First-principles data

At the r²SCAN level, Ru solute at the Σ13(320)[001] symmetric tilt grain boundary of fcc Cu (on Cu sites, solute coverage 4.34 atoms/nm²) shows a shortest Ru-Cu distance of 2.65 Å, a Bader charge of the Ru solute of -0.08 e and an expansion normal to the boundary, relative to the clean one of 0.01 Å.